PBEsol run on Cs2BrI (space group P4/mmm), (110) surface, 12.4 Å film finished: electron affinity χ = 1.40 eV
r²SCAN run on Hg3Zn2CdS3Se3 (space group P31m), (10-10) surface, 6.2 Å film finished: calculated E_g = 2.07 eV
PBEsol run on Co₂NiSi₆(100) slab (space group Immm, orthorhombic), film thickness 7.5 Å finished: electron work function = 5.08 eV
PBEsol run on InGa₂Al₂N₅ (space group Cm, monoclinic) finished: volume = 11.7 Å^3/atom
PBEsol run on Ge (space group P-3m1), neutral H interstitial, 36-atom cell, from the pure elements (remark: doubtful) finished: formation energy E_f = 1.23 eV
AM05 run on Cr2Tl (space group I4/mmm), neutral Tl vacancy, 27-atom cell, Tl-rich (remark: doubtful: it includes the strain energy of another functional's geometry) finished: formation energy E_f = 0.79 eV
PBEsol run on CoNiSi (space group F-43m, cubic), Al_Ni center, 1 in every 8 substituted finished: N(E) within ~0.4 eV of E_F = 1.147 states/eV per atom, electron spin polarization in an energy window around E_F = -48.56 %, largest atomic spin magnetic moment = 1.049 μB
optB88-vdW run on PtNiGeSi(010) slab (space group P2₁/m, monoclinic), film thickness 5.3 Å (remark: doubtful: it includes the strain energy of another functional's geometry) finished: specific surface energy = 1.63 J m-2
MACE-MPA-0+D3(BJ) (machine-learned potential) run on BiSbSe₃ (space group R3m, rhombohedral), two-dimensional (2D) nanosheet, number of layers: 1 finished: formation energy = -0.31 eV/atom
rev-vdW-DF2 run on NbW₂SnS₈ (space group P-6m2, hexagonal), neutral V_S center (site 4 of 4), relative to the pure elements, supercell of 36 atoms (remark: doubtful: a reported test of magnetic order or of stability may not show what is said of it) finished: formation energy E_f = -0.97 eV
PBE+D3(BJ) run on Al₄P₂AsSb(11-20) slab (space group R3m, rhombohedral), film thickness 10.0 Å finished: ionization energy = 5.00 eV
PBEsol run on Ta₂NbN₃, (10-10) thin film, slab thickness of about 9 Å, indexed in the ordered cell, N atoms nearest the surface replaced with C finished: N(E) within ~0.2 eV of E_F = 0.425 states/eV per atom
PBEsol+D3(BJ) run on Cs3P2Br7Cl2 (space group Cm) (remark: doubtful: it includes the strain energy of another functional's geometry) finished: mixing enthalpy with respect to P-3m1 Cs₃P₂Cl₉ and P-3m1 Cs₃P₂Br₉ = 6.187 meV atom⁻¹
rSCAN run on M'-lutetium tantalate (space group P2/c, monoclinic) (remark: doubtful: it includes the strain energy of another functional's geometry) finished: formation energy = -3.53 eV/atom
r²SCAN run on LuNi4P2 (space group P42/mnm), (001) surface, 8.9 Å film finished: N(E) within ~0.2 eV of E_F = 0.706 states/eV per atom
PBEsol run on CoNi3Si8 (space group Cmmm), neutral Ni vacancy (site 1 of 2), 24-atom cell, from the pure elements finished: formation energy E_f = 2.63 eV
SevenNet-0+D3(BJ) (machine-learned potential) run on Bi₃SbSe₂Te₄ (space group Cm, monoclinic), two-dimensional (2D) nanosheet, 2 monolayers finished: cleavage energy E_cl = 0.47 J m-2
r²SCAN run on PtNi₂CuAl₆ (space group P3m1, trigonal) finished: unit-cell parameter a = 4.099 Å, c-axis length = 9.939 Å
PET-OMAD-S+D3(BJ) (machine-learned potential) run on Sn₂PtS₂Se₄ (space group Cm, monoclinic), two-dimensional (2D) nanosheet, 2 monolayers finished: cleavage energy E_cl = 0.71 J m-2
MACE-MPA-0 (machine-learned potential) run on Ca₃AsCl₃ (space group Pm-3m, cubic), neutral Cl_As center, relative to the pure elements, supercell of 28 atoms finished: formation energy E_f = 0.25 eV
PBE+D3(BJ) run on HfZrS₄ (space group P-3m1, trigonal), P_S center (site 2 of 4), 1 in every 24 substituted (remark: doubtful) finished: total spin moment m_s of the cell = 0.119 μB, largest atomic spin magnetic moment = 0.020 μB
PBEsol run on B4 magnesium oxide, neutral Oᵢ center, 48-atom supercell finished: maximum displacement of a host atom from its unrelaxed position = 0.750 Å
PBE run on Mg₅Ge (space group R32, rhombohedral) (remark: doubtful) finished: N(E) within ~0.4 eV of E_F = 0.470 states/eV per atom
PBEsol run on C49 zirconium disilicide(001) slab, film thickness 9.1 Å finished: specific surface energy = 1.74 J m-2